Calculated properties

Q: What does PBEsol ΔSCF on r2SCAN+rVV10 geometries give for a surface Zr atom (bonded to 6 O, and to N of the adsorbate; 1.3 Å below the adsorbate-free surface's top heavy atom) beside intact adsorbed SiMe2(NMe2)2 on hydroxylated monoclinic ZrO2 (-111) facet with 4.5 μ-OH groups per nm² (θ = 0.75 nm⁻²) (remark: its lab check passed, but had no case like this; its calibration, in a metal, may not carry over; a bond of the surface opens; less sure for a transition metal in a compound)?
A: The Zr 3d5/2 binding energy (referenced to the vacuum level of the adsorbate-free surface, calibrated to one measured line) is 185.96 eV.